Calculated properties

[ωB97M-V//r2SCAN+rVV10] clean AlAs(110) surface, neutral In atom on Al's site, 1.36 nm² surface cell (remark: r2SCAN+rVV10 missed its lab check): segregation energy from the 6th layer to the outermost layer, negative when segregation is favoured = -0.31 eV, energy change on moving the atom from the sixth layer to the second layer = -0.03 eV, segregation energy from the 6th to the 3rd atomic layer, negative if favorable = -0.03 eV, E_seg(6→4), negative = favourable = 0.00 eV
[r2SCAN-D4//ωB97X-D3(BJ)] gas-phase abstraction Ni(EtCp)2 + CH3 → Ni(cyclo[C(CH2CH2)CHCHCHCH])(EtCp) + CH4 (remark: the same calculation in ωB97M-V missed its lab check on activation energies; spin-contaminated): doublet TS enthalpy relative to isolated reactants (T = 298 K) = 38.9 kJ/mol
[HSE06 ΔSCF] SiO2-on-silicon system with (110) substrate orientation, added P atom (bonded to 2 O at 1.61 to 1.62 Å and 1 Si at 2.34 Å; 1.5 Å into the amorphous SiO2 from the interface) at a Si dangling bond (backed by two O and one Si) with P in place of the Si (charge 0; 1.5 Å into the amorphous SiO2 from the interface) in a stack (remark: atoms' shifts narrowly missed their lab check; one small model of the interface): P 2p3/2 peak position in binding energy (zero at the Si VBM, one-point experimental calibration) = 130.93 eV
[r2SCAN+rVV10] Cl/NH-terminated β-Si3N4(0001) (6.0 Cl/nm², 6.0 NH/nm²), etch step (*N)2(*NH)SiCl + Cl2(g) → (*N)(*NH)SiCl2 + *NCl (Cl2 breaking the Si-N back bond (to *N)), 1.50 nm² surface cell: zero-point energy contribution to the adsorption energy prior to reaction = 0.01 eV, zero-point correction to ΔE_r, infinitely separated reactants to product = 0.02 eV
[r2SCAN-D4/SMD//B3LYP-D4 with no outer waters] aqueous conversion of [La(C2H7O7P2)(H2O)7]²⁺ (capped square antiprismatic, singlet, ligand bound by 2 phosphoryl O, protonated at alcohol O and phosphoryl O ×3) to [La(C2H7O7P2)(H2O)6]²⁺ (dodecahedral, singlet, ligand bound by 2 phosphoryl O, protonated at alcohol O and phosphoryl O ×3), balanced by liquid water; ligand, in any protonation state: 1-hydroxyethane-1,1-diphosphonate (remark: not checked against measurements): ΔG⦵ at 25 °C = 10.3 kJ/mol
[PW6B95-D3(BJ) on a saddle from the learned potential OrbMol-v2] gas-phase oxidative addition of PH3 to Ru(tmm)(CO)2 to give RuH(PH2)(tmm)(CO)2, tmm: trimethylenemethane (remark: not checked against measurements; DFT didn't confirm this saddle): E(TS) − E(separated reactants), triplet path = 108.1 kJ/mol
[r2SCAN on HSE06 geometries] zinc-blende GaP (F-43m, no. 216), Tc replacing Ga, charge -1, spin 1/2, about C3v symmetry, nucleus: P with 4 Ga at 2.35 to 2.36 Å, 5.88 Å from the atom with the most spin, mean of 3 alike (remark: the isotropic part lacks core polarization): A_iso(³¹P) = 55.7 MHz, dipolar ³¹P hyperfine coupling T (A∥ = A_iso + 2T) = 2.16 MHz
[RPBE//rev-vdW-DF2] fragmentation SiFCH3(a) → CH3(a) + SiF(a) on (210)-oriented HfSi with silicon termination (axis convention b < c < a) (remark: not checked against measurements): ΔE of reaction with adsorbates at infinite separation = 1.21 eV
[HISS] wurtzite AlN (P6_3mc, hexagonal), V_Al-C_N, total spin moment of 1 μB in the +1 charge state and 0 μB in the 0 charge state, with a metastable structure in the +1 charge state (remark: it has rearranged away from the named sites; one charge is never the lowest (negative U); the same atoms are lower as another defect; such values missed their lab check): ΔE_rel at q = +1, initial geometry q = 0 = 0.97 eV, electron–phonon coupling strength (Huang–Rhys factor) in charge state +1, from the geometry of charge state 0 = 19, effective vibrational quantum ħΩ at charge +1 along the generalized coordinate Q between charge states +1 and 0 = 45 meV, ΔE_rel at q = 0, initial geometry q = +1 = 1.11 eV, electron–phonon coupling strength (Huang–Rhys factor) in charge state 0, from the geometry of charge state +1 = 20, effective vibrational quantum ħΩ at charge 0 along the generalized coordinate Q between charge states +1 and 0 = 50 meV
[rev-vdW-DF2//r2SCAN+rVV10] ZrF4 in the amorphous phase, reaction Zr(NH3)2* + 4 F* → Zr vacancy + ZrF4(NH3)2(g) at a top Zr atom (originally bonded to 6 F), 1.39 nm² surface cell (remark: not checked against measurements; one site of one small amorphous model): E_des of the etch product = 3.26 eV
[HSE06 (partly with r2SCAN force constants) + T-matrix] 4H-SiC, Y_Si center, 4H polytype, quasi-cubic Si site, q = 0, spin moment 1 μ_B (remark: not checked against measurements; leaves out scattering by the defect's spin or reorientation; rough, as its electronic state depends on the k-points): lowest resonant phonon-scattering frequency, sharp or broad, from the scattering phase shifts = 3.1 THz
[r²SCAN] sapphire (Al2O3), La_Al center, spin state with total moment 1 μB for defect charge +1 and 0 μB for defect charge 0: generalized coordinate change ΔQ, charge states +1/0 = 1.14 amu^½ Å, maximum atomic displacement between charge states +1 and 0 = 0.07 Å
[PBEsol on r2SCAN geometries] amorphous SiO2 between TaN(001) electrodes with 4.0 more O per nm², O on N's site (in the electrode's outer plane; nearest its centre are O at 0.0 Å, Ta at 2.2 Å and Ta at 2.3 Å) in a stack (remark: atoms' shifts narrowly missed their lab check; one small model of the interface): mean defect-induced chemical shift of the nitrogen 1s binding energy (initial state, 2 atoms, lower-valued of 2 environments at 2.9 Å from the defect centre) = -0.01 eV, defect-induced N 1s BE shift without final-state effects (one atom 2.9 Å from the defect center, higher signed value of the 2 site types there) = 0.10 eV, initial-state contribution to the defect-induced N 1s binding-energy shift ΔE_B of an individual atom 3.0 Å from the defect center (algebraically lower of 2 distinct shifts at that distance) = -0.01 eV, defect-induced N 1s BE shift without final-state effects (mean of 2 atoms 3.0 Å from the defect center, higher signed value of the 2 site types there) = 0.10 eV, initial-state N 1s BE with the defect minus that without it, for one atom 3.1 Å from the defect center = 0.06 eV, initial-state O 1s BE with the defect minus that without it, for one atom 3.1 Å from the defect center = 0.17 eV
[GGA-PBEsol] hydroxylated α-cristobalite SiO2(101) (single silanols, 4.9 OH/nm²), band of the bend of CH bonded to two C and Ru (mixed with the C-C stretch of CH bonded to two C and Ru; the 3rd highest in wavenumber of 5 such; 2 modes per cell) at the reacting site before the step O-Ru(C5H5)* + HCOOH → O-Ru(O2CH)* + CpH (earlier: RuCp2 binds at O-H and loses Cp as CpH), cell area 1.6 nm² (remark: not checked against measurements): IR band intensity per simulation cell (electric field along the surface normal) = 5.3 km/mol
[PBEsol on HSE06 geometries] Hf1 O4 Zr1 (Pc, monoclinic), W_Hf-N_O, polar orthorhombic phase, Hf and Zr in alternate (001) planes, charge -1, spin 1, on the O site with 2 Hf and 2 Zr at a mean 2.19 Å, about C1 symmetry, nucleus: Zr with 6 O at 2.07 to 2.27 Å and 1 N at 2.09 Å, 3.4 Å from the atom with the most spin (remark: hardly checked against measurements for such a metal; the isotropic part is numerically unsure by about 3 MHz; the isotropic part lacks core polarization): isotropic hyperfine parameter a for zirconium-91 = -3.98 MHz
[LAK on r2SCAN geometries] a-InGaO (In:Ga = 2:1), In atom (bonded to 5 O; 3.31 Å from the defect) at an O vacancy (charge 0; the missing O was bonded to 2 In and 1 Ga; nearest metals In at 1.6 Å, Ga at 1.7 Å, In at 2.6 Å, In at 3.3 Å and In at 3.6 Å) (remark: such values missed their lab check, which had only other elements; a learned potential made the glass): ¹¹⁵In quadrupolar coupling constant C_Q = 145 MHz
[harmonic transition-state theory on optB88-vdW//rev-vdW-DF2] reaction Ru(C2H5)Cp(CO)2* → Ru(CH3CH)Cp(CO)2* + H* on Ru(10-11) (remark: the same calculation in rev-vdW-DF2 missed its lab check on barriers; the barrier may be far too high, as the path may not begin at the reactant's lowest pose): base-10 logarithm of the forward reaction rate constant in s⁻¹ at 200 °C = 7.9, base-10 logarithm of the forward reaction rate constant in s⁻¹ at 300 °C = 8.9, base-10 logarithm of the forward reaction rate constant in s⁻¹ at 400 °C = 9.6, log10 of the reactive sticking coefficient at 300 °C = 0.0
[harmonic transition-state theory on r2SCAN+rVV10//rev-vdW-DF2] the reaction SiH3CH3* → CH3* + SiH3* on Si-terminated CoSi2(111) precovered with 1.3 iPr-amd per nm², 1.49 nm² cell, iPr-amd: N,N'-diisopropylacetamidinate (remark: the same calculation in rev-vdW-DF2 missed its lab check on clean surfaces' barriers): base-10 logarithm of the forward reaction rate constant in s⁻¹ at 200 °C = -7.1, base-10 logarithm of the forward reaction rate constant in s⁻¹ at 300 °C = -4.1, base-10 logarithm of the forward reaction rate constant in s⁻¹ at 400 °C = -1.9, common logarithm of the rate constant of the back reaction in s⁻¹ per site, at 300 °C and unit coverages = -9.1, log10 of the reactive sticking probability at 300 °C, assuming no blocking by the layer = -16.7
[optB88-vdW on rev-vdW-DF2 geometries] pristine Co(0001), ordered monolayer of the thiol C12H26S (R-SH → RS* + ½ H2, R = dodecyl) (remark: not checked against measurements; a small difference, which magnifies errors): energy change per molecule added on taking the packing density from 3.81 to 4.76 per nm² (negative if energy is released) = -3.1 eV, energy change per molecule added on taking the packing density from 4.76 to 5.44 per nm² (negative if energy is released) = -3.3 eV
[r2SCAN+rVV10] SiF4 on hydroxylated β-Ga2O3(010) (5.8 terminal and 5.8 bridging OH per nm²), molecular adsorption, coverage 0.73 nm⁻² (remark: a bond of the surface opens): E_def,surf = 2.72 eV, distortion energy of the adsorbate, E_dist,ads = 4.71 eV, adsorbate-surface interaction energy E_int at the adsorbed geometry = -9.60 eV, nonlocal vdW term of the adsorption energy = -0.43 eV, ΔZPE of adsorption = 0.03 eV, harmonic wavenumber of the highest-frequency adsorbate mode = 785 1/cm
[RPBE//rev-vdW-DF2] Ta(CH3)3Cl2 adsorbed on the Al-terminated Al3Ta(110) surface pre-covered by 7.2 Cl nm⁻², surface cell area 1.4 nm² (remark: the same calculation in rev-vdW-DF2 missed its lab check on clean surfaces; the surface itself rearranges; the layer rearranges into a lower form than its reference; the layer has a lower arrangement that the search missed; may include a further rebuilding of the surface): chemisorption or physisorption energy (negative if bound) = 0.23 eV, change in adsorption energy relative to the clean surface (positive = weaker binding) = 0.04 eV
[HSE] wurtzite ZnO (P63mc), Ag on Zn's site next to a vacancy of O, in its lowest form at each charge (remark: not checked against measurements): P_min (q = +2, E_F at VBM), lowest principal value of the elastic dipole tensor P_ij (P > 0 for expansion) = 11.1 eV, intermediate principal value of the elastic dipole tensor (positive = expansive) for charge state +2, Fermi level at the VBM = 16.2 eV, maximum eigenvalue of the elastic dipole tensor P_ij for q = +2 and E_F = E_VBM (positive = expansive) = 21.3 eV
[harmonic transition-state theory on RPBE//rev-vdW-DF2] reaction Rh(EtCp)(cod)* → Rh(cyclo[CH2CH2CHCHCH2CHCHCH])(EtCp)* + H* on Rh(211) precovered with 7.9 O per nm², 1.78 nm² cell, cod: 1,5-cyclooctadiene (remark: the layer rearranges into a higher form than its reference, and a lower one may exist; may be too fast, as any rise to the separated fragments isn't counted): log10 of the reactive sticking probability at 300 °C, assuming no blocking by the layer = -30.2
[harmonic transition-state theory on RPBE//rev-vdW-DF2] PF2* → PF* + F* on Pt(111): base-10 logarithm of the forward reaction rate constant in s⁻¹ at 200 °C = -0.3, base-10 logarithm of the forward reaction rate constant in s⁻¹ at 300 °C = 2.0, base-10 logarithm of the forward reaction rate constant in s⁻¹ at 400 °C = 3.6, common logarithm of the rate constant of the back reaction in s⁻¹ per site, at 300 °C and unit coverages = 10.4